DFT results

Q: What does DFT (PBEsol) give for BiInAsSb (R3m)?
A: The density of states within about 0.4 eV of the Fermi energy is 0.566 states/eV per atom.

Task: estimate the DFT (r2SCAN) result for the (110) surface of 3C-SiC (F-43m) (7.7 Å film, hydrogen-capped).
Answer: VBM depth below vacuum 5.30 eV

Q: What does DFT (PBEsol) give for the (010) surface of Fe4Ni (Fmmm) (6.0 Å film)?
A: The E_vac − EF is 4.61 eV.

Task: estimate the AM05 result for the (101) surface plane of CoNb4Si (P4/mcc) (5.8-Å-thick slab) (remark: doubtful: it includes the strain energy of another functional's geometry).
Answer: surface energy γ 2.83 J m-2

Q: What does DFT (r2SCAN) give for the (11-20) surface plane of NiSeTe (P3m1) (9.3-Å-thick slab) (remark: doubtful: it includes the strain energy of another functional's geometry)?
A: The surface energy γ is 0.65 J m-2.

Q: What does PBE+D3 give for a neutral In vacancy (site 1 of 2) in In2Ga3AlP6 (P1) (24-atom cell) (remark: doubtful)?
A: The net spin magnetisation per cell is 0.441 Bohr magnetons and the highest spin moment of any atom is 0.318 Bohr magnetons.

Q: What does rSCAN give for the Se(N) defect (next to 6 Sc) in InN5Sc2Y2 (R-3m) (6.67% Se-doped)?
A: The calculated largest energy gap near the Fermi level is 1.021 eV and the calculated energy gap between occupied and unoccupied states is 0.000 eV.

Q: What does DFT (r2SCAN) give for BiNaS2 (I41/amd)?
A: The average volume per atom is 23.3 Å^3/atom.